First-principles data

DFT-PBEsol run on ordered Si0.5Ge2.5N4 in Cc, neutral V_N defect (site 2 of 8), simulation box of 28 atoms (remark: doubtful) finished: total spin magnetic moment of the cell = 0.500 Bohr magnetons, maximum atom-resolved spin moment = 0.043 Bohr magnetons
DFT (LDA) run on ordered Ga0.25Al0.75N in C222, neutral V_Ga defect, -2.4% biaxial strain in the (110) plane (cubic {100}), 32-atom supercell finished: total spin magnetic moment of the cell = 3 Bohr magnetons, maximum atom-resolved spin moment = 0.239 Bohr magnetons